First-principles data

[DFT (PBEsol)] MgHfZnCd (space group I4/mmm): average volume per atom = 18.7 Å³ per atom